[HSE06] amorphous In-Ga-Zn-O (In:Ga:Zn = 1:1:2), O vacancy (charge +1; the missing O was bonded to 2 In and 2 Zn; nearest metals Zn at 1.8 Å, In at 2.2 Å, In at 2.5 Å, Zn at 2.6 Å and Ga at 3.3 Å) (remark: not checked against measurements; a learned potential made the glass): energy relative to the mean of the two neighbouring charge states (positive if this form is never stable) = 0.96 eV
[HSE06] amorphous In-Zn-O with In:Zn = 5:1, O vacancy with one H 2.5 Å away (charge 0; as H on metal; the missing O was bonded to 3 In and 1 Zn; the metals nearest to the vacant site are In at 2.0 Å, In at 2.4 Å, In at 2.5 Å, In at 2.5 Å and Zn at 3.7 Å) (remark: not checked against measurements; a learned potential made the glass; it may ionize in a larger cell): energy relative to the mean of the two neighbouring charge states (positive if this form is never stable) = 1.49 eV